Computed values

| crystal | space group | method | remark | formation enthalpy [eV per atom] |
|---|---|---|---|---|
| ordered Ta0.5Nb0.5As0.5P0.5 | Cm | PET-MAD-S 1.6 (machine-learned potential) | - | -0.89 |
| Pb3Sr2BaSe6 | C2/m | HSE06 | - | -1.42 |
| cesium bromodichloride | R-3m | TPSS | - | -1.13 |
| Au3Ta | Pmmn | PBEsol | - | -0.07 |
| Ga7N2P4As | R3m | r2SCAN+D3(BJ)-ATM | - | -0.32 |
| ZnHgS2 | Pmn21 | AM05 | - | -0.44 |
| CdMoN2 | P63/mmc | HSE06 | - | -0.01 |
| AlBAsSb | Pmm2 | HSE06 | doubtful: it includes the strain energy of another functional's geometry | 0.08 |